First-principles data

We ran HSE on T′-Sm2CuO4 in I4/mmm (remark: 4f levels left out) and found that its theoretical band gap is 2.4 eV. In experiments on it, the optical gap is 1.2 eV.
We ran r²SCAN on La2Cu2O5 in P-1, #2 and found that its theoretical band gap is 0.7 eV.
When YHBrCl in R3m is calculated with r2SCAN+rVV10, the theoretical band gap is 4.4 eV.
We ran HSE on Cu5AuGe in Cmmm, #65 and found that its theoretical band gap is 0.0 eV.